Formula; System; Method; Remark; Result
a-SiO2 with a surface OH coverage of 4.1 per nm²; "reaction [CHO2]* + HfCp(NMe2)3 → NMe2* + [CHO2]Hf(C5H5)(NMe2)2 (HfCp(NMe2)3 = (cyclopentadienyl)tris(dimethylamido)hafnium) at a full inhibitor layer of HCOOH (bound by HCOOH + OH* → CHO2* + H2O; 4.1 per nm²), 1.45 nm² supercell, gas pressure 10 Pa"; transition-state theory on ωB97M-V//r2SCAN+rVV10; "not checked against measurements; one patch of a glass that a learned potential made; the slab has a lower form; with estimated vibrations"; "Arrhenius activation energy of the reaction from the adsorbed state (250 °C) 1.28 eV; log10 of the rate constant of the reaction from the adsorbed state in s⁻¹ (250 °C) -3.0; log10 of the reverse rate constant in s⁻¹ (250 °C) 3.0; log10 of the reaction probability per collision (250 °C) -16.3"
clean Ru(0001); "reaction [C4H7O]* + Ru(PhEt)(Et-chd) → [C4H7O]Ru(PhEt)* + Et-chd (Ru(PhEt)(Et-chd) = (1-ethyl-1,4-cyclohexadiene)(ethylbenzene)ruthenium) at a full inhibitor layer of butanal (bound by butanal → C4H7O* + ½ H2; 3.8 per nm²), less one molecule per cell,, 1.57 nm² supercell, gas pressure 10 Pa"; transition-state theory on rev-vdW-DF2//r2SCAN+rVV10; "not checked against measurements; from a constrained structure, not a true saddle; with estimated vibrations"; "Arrhenius activation energy of the reaction from the adsorbed state (250 °C) 1.70 eV; log10 of the rate constant of the reaction from the adsorbed state in s⁻¹ (250 °C) -1.4; log10 of the reaction probability per collision (250 °C) -14.1"
non-crystalline Si3N4 with 4.3 surface NH2 and 4.3 surface NH per square nanometer; "reaction [C2H3O2]* + Mo(PhEt)2 → [C2H3O2]Mo(PhEt)* + PhEt (Mo(PhEt)2 = bis(ethylbenzene)molybdenum) at a full inhibitor layer of acetic acid (bound by AcOH + NH2* → C2H3O2* + NH3; 4.3 per nm²), 1.16 nm² supercell, gas pressure 10 Pa"; transition-state theory on r2SCAN+rVV10; "not checked against measurements; crowded by its periodic images; from a constrained structure, not a true saddle; its edge-sharing tetrahedra may be unusually reactive; one patch of a glass that a learned potential made; the slab has a lower form; the top may be a constrained point on the way into the layer; with estimated vibrations"; "Arrhenius activation energy of the reaction from the adsorbed state (250 °C) 2.51 eV; log10 of the prefactor of the reaction from the adsorbed state in s⁻¹ (250 °C) 11.6; log10 of the rate constant of the reaction from the adsorbed state in s⁻¹ (250 °C) -12.6"